cubic intermetallic Hf3TiPt4(321) surface [Im-3m]
functional: r²SCAN
remark: perhaps lowered by a distortion
surface energy: 1.50 J/m2

orthorhombic mercury cadmium arsenide (HgCdAs4) [C222_1], gap: G0W0, wavelength: 365, period: 100, width: 30, height: 150
functional: Meep, on r2SCAN+rVV10 with the gap of G0W0@r2SCAN
wire-grid extinction ratio at 365 nm: 41.1 dB
wire-grid transmittance at 365 nm: 62 %